Calculated properties

* Al3ZnNi6 (space group P21/m, monoclinic): r2SCAN meta-GGA mean Bader charge (Ni) -0.98 e, mean Bader charge (Zn) 0.15 e, mean Bader charge (Al) 1.92 e
* Pt5PbSi (space group P4/mmm): r2SCAN meta-GGA mean Bader charge (Pt) -0.52 e, mean Bader charge (Pb) 0.92 e, mean Bader charge (Si) 1.69 e
* RbZr2(PO4)3 (space group R-3c): r2SCAN meta-GGA mean Bader charge (Rb) 0.91 e, mean Bader charge (Zr) 2.83 e, mean Bader charge (P) 3.91 e, mean Bader charge (O) -1.52 e
* Pd4MgSc2La (space group R-3m, rhombohedral): r2SCAN meta-GGA mean Bader charge (La) 1.50 e, mean Bader charge (Sc) 1.56 e, mean Bader charge (Mg) 1.57 e, mean Bader charge (Pd) -1.55 e